First-principles data

| formula | case | method | remark | distance from H to the nearest host atom [Å] | coordination number of H |
|---|---|---|---|---|---|
| excess hydrogen atom in a-Ir45Ta55 | mean over cells, at the highest saddle of the easiest endless path | DFT-r2SCAN | a learned potential made the glass | 1.73 | 3 |
| excess hydrogen atom in a-Ta50N32O18 | mean over cells, at the highest saddle of the easiest endless path | DFT-r2SCAN | a learned potential made the glass | 1.81 | 3.3 |
| excess hydrogen atom in a-Ta4N5 | energetically preferred site, mean of the cells | DFT-r2SCAN | a learned potential made the glass | 1.64 | 2.7 |